We ran HISS on Sc₂Rh₄Pt₂B (101) [I4/mmm] (film thickness 18.4 Å) and found that its mean density of states in a window of roughly ±0.2 eV centred on EF is 0.558 states/eV per atom.